DFT results

Formula  Symmetry  Case  Theory  Mean nearest-neighbor separation [angstrom]  Slab thickness between the outermost nuclei [angstrom]  min. internuclear distance [angstrom]
Rh<sub>3</sub>Cu<sub>4</sub>  I4/mmm  (110) slab, d<sub>slab</sub> = 9.4 Å  DFT-r2SCAN  2.503  7.500  2.441
YScAs  P4/nmm  (101) slab, d<sub>slab</sub> = 10.8 Å  DFT-r2SCAN  2.858  9.455  2.773